- CdI2 (cadmium iodide), two-dimensional crystal, +2.25% biaxial strain in its plane: PBEsol (remark: without LO-TO splitting) highest zone-center phonon frequency 138 cm-1
- CdHgS2 (cadmium mercury sulfide) (P3m1), +0.75% biaxial strain in the (0001) plane: Stillinger-Weber (force field) (remark: without LO-TO splitting) highest zone-center phonon frequency 367 cm-1
- BC2N (P2221), -1% uniaxial strain along [001]: HSE06@PBE calculated smallest direct gap 3.279 eV
- HgZnSTe (Pmm2), +1.6% biaxial strain in the (001) plane, other dimensions held: PBE energy relative to the unstrained cell 4.069 meV/atom, mean in-plane stress, positive in tension 1.492 GPa